Computed values

the reaction AlH2(N(CH3)3)* → AlH2* + N(CH3)3* on Al/Ru-terminated RuAl(110) / rev-vdW-DF2 / aluminum-nitrogen distance in the activated complex (bond being broken) 4.07 Å / magnitude of the imaginary vibrational wavenumber at the saddle point, slab kept rigid 67 cm⁻¹ / Bader charge on the adsorbate in the transition state (net) 0.40 e / ZPE difference between transition state and initial state -0.08 eV
the reaction Al(iPr-amd)I* → AlI* + iPr-amd* on Al-terminated NiAl(100), iPr-amd: N,N'-diisopropylacetamidinate / rev-vdW-DF2 (remark: DFT didn't follow the whole path) / aluminum-nitrogen distance in the activated complex (bond being broken) 3.06 Å / magnitude of the imaginary vibrational wavenumber at the saddle point, slab kept rigid 66 cm⁻¹ / Bader charge on the adsorbate in the transition state (net) -2.69 e / ZPE difference between transition state and initial state -0.03 eV